DFT results

We ran r2SCAN on Nb14WMn (P4/mmm) and found that its average QTAIM atomic volume of Nb is 17.5 Å3, its average QTAIM atomic volume of W is 21.0 Å3 and its average QTAIM atomic volume of Mn is 16.5 Å3.